monoclinic Na8SrZnW2N8 (C2, No. 5) was studied in HSE, where its theoretical smallest direct band-gap energy Eg,dir equals 2.66 eV, its theoretical band gap in the presence of spin-orbit coupling equals 2.63 eV, its density equals 4.45 g/cc and its E_hull (compound itself excluded from the hull) equals 18 meV/atom.